DFT results

Calculations on CaAg3Zn8 [P3m1] with r²SCAN yield a principal component of the electric field gradient at the calcium site of -0.83 ×10²¹ V/m², a ηQ(Ca) of 0.00, an absolute value of eQV_zz/h at the calcium nucleus of 0.816 MHz and a highest ν_NQR(Ca) of 0.175 MHz.